Computed values

* rhombohedral Ta2MgB6 (No. 166): DFT-PBE formation energy per atom -0.62 eV/atom
* monoclinic VFe3O6 (No. 12): r²SCAN+U formation energy per atom -1.87 eV/atom
* trigonal CrRb2F6 (No. 164): r²SCAN+rVV10 formation energy per atom -3.08 eV/atom
* LiLaO2 (Pnma): DFT-PBE formation energy per atom -2.81 eV/atom
* Li2GeO3 (Cmc21): DFT-PBE formation energy per atom -1.97 eV/atom
* cubic potassium thioantimonate (No. 217), non-spin-polarized: DFT-PBE formation energy per atom -0.89 eV/atom
* AuOBr (P3m1): r²SCAN+rVV10 formation energy per atom -0.04 eV/atom
* tetragonal ZnCuZrSc (No. 129): DFT-PBEsol formation energy per atom -0.23 eV/atom